Computed values

Within RPBE on r2SCAN geometries, Ru on Ir's site in amorphous Ir45Ta55 (mean over sites) (remark: not checked against measurements; a learned potential made the glass; only 2 sites gave a value) is found to have an E_sub (vs. bulk Ru and bulk Ir) of 0.49 eV.
the θ-CuAl2(001) slab with one In atom substituted at the Cu site 3.5 Å below its Al-terminated surface was studied in RPBE on rescaled rev-vdW-DF2 geometries (remark: the same calculation in rev-vdW-DF2 missed its lab check on pure metals), where its E_subst for In replacing Cu, with μ(In) = E(InH3, gas) − (3/2)E(H2, gas) and μ(Cu) = E(solid Cu) per atom equals 0.23 eV.
Within r2SCAN+rVV10 on rescaled rev-vdW-DF2 geometries, fluorine incorporated at one Si lattice site 2.7 Å beneath the IrSi(011) surface (Si-terminated) (unit cell with b < a < c) (remark: the same calculation in rev-vdW-DF2 missed its lab check on pure metals) is found to have a substitutional formation energy E_f (μ_F from gaseous HF minus 1/2 H2, μ_Si from bulk solid Si) of 5.02 eV and a segregation energy ΔE_seg referenced to a like site 4.5 Å beneath the surface (negative values favour this site) of 0.59 eV.
W substituting for one Co atom at a depth of 0.2 Å in Al/Co-terminated CoAl(110) was studied in RPBE on rescaled rev-vdW-DF2 geometries (remark: the same calculation in rev-vdW-DF2 missed its lab check on pure metals), where its reaction energy for substituting W for Co, consuming solid W and forming ferromagnetic solid Co equals 2.10 eV and its segregation energy ΔE_seg referenced to a like site 4.1 Å beneath the surface (negative values favour this site) equals -0.76 eV.
Within rev-vdW-DF2, substitutional Sb on one Si site 4.4 Å below the Si-terminated (112) surface of tetragonal WSi2 (remark: this method missed its lab check on pure metals) is found to have an E_subst for Sb replacing Si, with μ(Sb) = E(SbH3, gas) − (3/2)E(H2, gas) and μ(Si) = E(solid Si) per atom of 0.53 eV.
Within BEEF-vdW on rescaled rev-vdW-DF2 geometries, a single Ga-for-Si substitution in the terminating Co/Si plane of CoSi(100) (remark: the same calculation in rev-vdW-DF2 missed its lab check on pure metals; the clean slab may be magnetic) is found to have an E_subst for Ga replacing Si, with μ(Ga) = E(GaH3, gas) − (3/2)E(H2, gas) and μ(Si) = E(solid Si) per atom of -1.08 eV.
Within BEEF-vdW on rescaled rev-vdW-DF2 geometries, Ta in place of one Al atom in the top plane of the Al(111) surface (remark: the same calculation in rev-vdW-DF2 missed its lab check on pure metals) is found to have a substitution energy of Ta for Al relative to bulk Ta and bulk Al of -0.03 eV and a segregation energy ΔE_seg referenced to a like site 4.7 Å beneath the surface (negative values favour this site) of 0.84 eV.
Si in place of one Rh atom in the top plane of the Rh(110) surface was studied in r2SCAN+rVV10 on rescaled rev-vdW-DF2 geometries (remark: the same calculation in rev-vdW-DF2 missed its lab check on pure metals), where its substitution energy of Si for Rh relative to bulk Si and bulk Rh equals -2.41 eV and its segregation energy ΔE_seg referenced to a like site 5.2 Å beneath the surface (negative values favour this site) equals -0.95 eV.
Within r2SCAN+rVV10 on rescaled rev-vdW-DF2 geometries, hafnium incorporated at one Si lattice site 0.4 Å beneath the NbSi2(10-12) surface (Si-terminated) (remark: the same calculation in rev-vdW-DF2 missed its lab check on pure metals) is found to have a substitution energy of Hf for Si relative to bulk Hf and bulk Si of 0.98 eV and a segregation energy ΔE_seg referenced to a like site 4.1 Å beneath the surface (negative values favour this site) of -0.50 eV.
K_Ta substitutional defect in amorphous TaN (averaged over the different sites) was studied in r2SCAN (remark: not checked against measurements; a learned potential made the glass), where its E_sub (vs. bulk K and bulk Ta) equals 3.33 eV.
Cu_Ru substitutional defect in amorphous Ru50Zr50 (averaged over the different sites) was studied in RPBE on r2SCAN geometries (remark: not checked against measurements; a learned potential made the glass), where its E_sub (vs. bulk Cu and bulk Ru) equals 0.24 eV.
oxygen incorporated at one Al lattice site 5.3 Å beneath the Al3Ta(110) surface (Al-terminated) (O displaced from the lattice site after relaxation) was studied in RPBE on rescaled rev-vdW-DF2 geometries (remark: the same calculation in rev-vdW-DF2 missed its lab check on pure metals), where its E_f(O_Al) referenced to H2O(g) − H2(g) and solid Al equals 2.69 eV.
a single S-for-Si substitution in the terminating Ni/Si plane of NiSi(111) (unit cell with b < a < c) was studied in BEEF-vdW on rescaled rev-vdW-DF2 geometries (remark: the same calculation in rev-vdW-DF2 missed its lab check on pure metals), where its E_f(S_Si) referenced to H2S(g) − H2(g) and solid Si equals -0.57 eV and its segregation energy ΔE_seg referenced to a like site 4.9 Å beneath the surface (negative values favour this site) equals -1.64 eV.
P substituting for one Ti atom at a depth of 0.2 Å in Si/Ti-terminated Ti5Si3(0001) (P displaced from the lattice site after relaxation) was studied in r2SCAN+rVV10 on rescaled rev-vdW-DF2 geometries (remark: the same calculation in rev-vdW-DF2 missed its lab check on pure metals; the slab may have a lower magnetic state), where its E_subst for P replacing Ti, with μ(P) = E(PH3, gas) − (3/2)E(H2, gas) and μ(Ti) = E(solid Ti) per atom equals -0.43 eV and its segregation energy ΔE_seg referenced to a like site 5.1 Å beneath the surface (negative values favour this site) equals -1.60 eV.
Nb in place of one Ru atom 4.3 Å below the Al-terminated RuAl(100) surface was studied in rev-vdW-DF2 (remark: this method missed its lab check on pure metals), where its substitution energy of Nb for Ru relative to bulk Nb and bulk Ru equals 0.50 eV.
Si-terminated C54-TiSi2(111) with one Ti atom 1.8 Å below the surface replaced by H (axes a < b < c, H sits at the side of the vacancy, whose formation is included) was studied in rev-vdW-DF2 (remark: this method missed its lab check on pure metals; the clean surface is partly reconstructed; metastable, as the impurity lies lower away from the site), where its substitution energy (H taken from gaseous ½ H2, Ti returned to solid Ti) equals 3.11 eV and its segregation energy ΔE_seg referenced to a like site 4.7 Å beneath the surface (negative values favour this site) equals -0.78 eV.
Sn_Ti substitutional defect in amorphous TiSi (averaged over the different sites) was studied in r2SCAN (remark: not checked against measurements; a learned potential made the glass), where its E_sub (vs. bulk Sn and bulk Ti) equals 1.98 eV.
Within rev-vdW-DF2, substitutional I at a top-layer Si site of the Si-terminated PtSi(011) surface (shortest axis b, longest axis c, iodine relaxes out of the lattice site) (remark: this method missed its lab check on pure metals; metastable, as the impurity lies lower away from the site) is found to have a substitutional formation energy E_f (μ_I from gaseous HI minus 1/2 H2, μ_Si from bulk solid Si) of -0.84 eV and a segregation energy ΔE_seg referenced to a like site 5.1 Å beneath the surface (negative values favour this site) of -4.35 eV.
Within rev-vdW-DF2, oxygen incorporated at one Al lattice site 1.1 Å beneath the Al3Ti(110) surface (Al-terminated) (O displaced from the lattice site after relaxation) (remark: this method missed its lab check on pure metals; metastable, as a structure with a displaced host atom lies lower) is found to have an E_f(O_Al) referenced to H2O(g) − H2(g) and solid Al of 0.20 eV and a segregation energy ΔE_seg referenced to a like site 4.0 Å beneath the surface (negative values favour this site) of -0.48 eV.
substitutional W at the Al site 2.5 Å below the Al/Sc-terminated Al3Sc(111) surface was studied in RPBE on rescaled rev-vdW-DF2 geometries (remark: the same calculation in rev-vdW-DF2 missed its lab check on pure metals), where its substitution energy of W for Al relative to bulk W and bulk Al equals 1.35 eV and its segregation energy ΔE_seg referenced to a like site 4.9 Å beneath the surface (negative values favour this site) equals -0.07 eV.
Within r2SCAN+rVV10 on rescaled rev-vdW-DF2 geometries, substitutional Ni at a top-layer Si site of the Si-terminated TaSi2(10-12) surface (Ni displaced from the lattice site after relaxation) (remark: the same calculation in rev-vdW-DF2 missed its lab check on pure metals) is found to have a substitution energy E_sub (Ni from FM bulk Ni, Si to bulk Si) of 1.33 eV and a segregation energy ΔE_seg referenced to a like site 4.2 Å beneath the surface (negative values favour this site) of 0.17 eV.
Mn substituting for one Mo atom in the outermost plane of stepped Mo(321) was studied in BEEF-vdW on rescaled rev-vdW-DF2 geometries (remark: the same calculation in rev-vdW-DF2 missed its lab check on pure metals), where its substitutional formation energy referenced to a free Mn atom and solid Mo equals -3.55 eV.
Cu replacing one Ni atom in the topmost atomic layer of the Ni-terminated (100) surface of δ-Ni2Si (unit cell with b < a < c) was studied in r2SCAN+rVV10 on rescaled rev-vdW-DF2 geometries (remark: the same calculation in rev-vdW-DF2 missed its lab check on pure metals; the clean slab may be magnetic), where its reaction energy for substituting Cu for Ni, consuming solid Cu and forming ferromagnetic solid Ni equals 0.10 eV.
substitutional O at the Mo site 4.6 Å below the Mo/Si-terminated (110) surface of tetragonal MoSi2 (O displaced from the lattice site after relaxation) was studied in r2SCAN+rVV10 on rescaled rev-vdW-DF2 geometries (remark: the same calculation in rev-vdW-DF2 missed its lab check on pure metals), where its E_f(O_Mo) referenced to H2O(g) − H2(g) and solid Mo equals 4.14 eV.
Within r2SCAN+rVV10 on rescaled rev-vdW-DF2 geometries, S-doped Pd(100) (one substitutional dopant, site 3.9 Å below the surface) (remark: the same calculation in rev-vdW-DF2 missed its lab check on pure metals) is found to have an E_f(S_Pd) referenced to H2S(g) − H2(g) and solid Pd of -0.03 eV.
Si_Ni in FM Ni(111) (site depth 2.0 Å) was studied in RPBE on rescaled rev-vdW-DF2 geometries (remark: the same calculation in rev-vdW-DF2 missed its lab check on pure metals), where its reaction energy for substituting Si for Ni, consuming solid Si and forming ferromagnetic solid Ni equals -1.51 eV and its segregation energy ΔE_seg referenced to a like site 4.0 Å beneath the surface (negative values favour this site) equals -0.06 eV.
Within RPBE on rescaled rev-vdW-DF2 geometries, a substitutional Cu atom in the top layer of Ir(100) (remark: the same calculation in rev-vdW-DF2 missed its lab check on pure metals; the real surface reconstructs, unlike this one) is found to have a substitution energy of Cu for Ir relative to bulk Cu and bulk Ir of -0.18 eV and a segregation energy ΔE_seg referenced to a like site 3.8 Å beneath the surface (negative values favour this site) of -0.64 eV.
Cl substituting for one Ir atom at a depth of 4.4 Å in Al/Ir-terminated IrAl(110) was studied in RPBE on rescaled rev-vdW-DF2 geometries (remark: the same calculation in rev-vdW-DF2 missed its lab check on pure metals), where its substitutional formation energy E_f (μ_Cl from gaseous HCl minus 1/2 H2, μ_Ir from bulk solid Ir) equals 5.75 eV.
Within RPBE on r2SCAN geometries, Si_Ta substitutional defect in amorphous Ta75Si25 (averaged over the different sites) (remark: not checked against measurements; a learned potential made the glass) is found to have an E_sub (vs. bulk Si and bulk Ta) of -0.02 eV.
substitutional Sb on the Rh site 0.8 Å below the Si-terminated (011) surface of MnP-type RhSi (shortest axis b, longest axis c, antimony relaxes out of the lattice site) was studied in rev-vdW-DF2 (remark: this method missed its lab check on pure metals), where its E_subst for Sb replacing Rh, with μ(Sb) = E(SbH3, gas) − (3/2)E(H2, gas) and μ(Rh) = E(solid Rh) per atom equals 0.01 eV.
Within BEEF-vdW on rescaled rev-vdW-DF2 geometries, Cl in place of one Ru atom in the top plane of the stepped Ru(10-15) surface (Cl relaxes off the site) (remark: the same calculation in rev-vdW-DF2 missed its lab check on pure metals) is found to have a substitutional formation energy E_f (μ_Cl from gaseous HCl minus 1/2 H2, μ_Ru from bulk solid Ru) of -1.15 eV and a segregation energy ΔE_seg referenced to a like site 3.9 Å beneath the surface (negative values favour this site) of -5.55 eV.
Within BEEF-vdW on rescaled rev-vdW-DF2 geometries, Al_Ni in NiAl(100) (Al termination, depth 4.3 Å) (remark: the same calculation in rev-vdW-DF2 missed its lab check on pure metals; the clean slab may be magnetic) is found to have a reaction energy for substituting Al for Ni, consuming solid Al and forming ferromagnetic solid Ni of 1.68 eV.